compound	symmetry	case	functional	formation energy from the elements [eV per atom]
Ba<sub>4</sub>Bi<sub>2</sub>O	I4mm	-	r2SCAN+rVV10	-1.73
La<sub>2</sub>CuFeO<sub>6</sub>	Fm-3m	-	r2SCAN+U	-2.57
K<sub>2</sub>Na<sub>2</sub>ZnP<sub>2</sub>	R-3m	-	r2SCAN+rVV10	-0.48
bulk Janus 2H-MoSeS	-	-	r2SCAN+rVV10	-0.86
V<sub>3</sub>Te<sub>4</sub>	C2/m	-	PBEsol	-0.32
KGaGe	P63/mmc	-	r²SCAN	-0.29
Zr<sub>3</sub>CN<sub>2</sub>	P-3m1	-	r²SCAN	-1.66
CaMo<sub>2</sub>Al<sub>20</sub>	Fd-3m	-	r²SCAN	-0.17
Cs9Mo6Re5O40	P1	no spin	r²SCAN	-2.12
NdCuOTe	P4/nmm	-	r²SCAN	-2.00
Rb<sub>3</sub>TaO<sub>4</sub>	I-42m	-	r²SCAN	-2.36
ordered W<sub>0.5</sub>Mo<sub>0.5</sub>Se<sub>2</sub>	P-6m2	-	r2SCAN+D4	-0.66
BaAuSi	P6<sub>3</sub>/mmc	-	r²SCAN	-0.66
Nb<sub>2</sub>PtSe<sub>6</sub>	C2/m	-	r2SCAN+D4	-0.82
Sb<sub>4</sub>Br<sub>3</sub>	P-3	-	r2SCAN+D4	-0.34
Li<sub>2</sub>CaTiO<sub>4</sub>	I-42m	-	r²SCAN	-2.92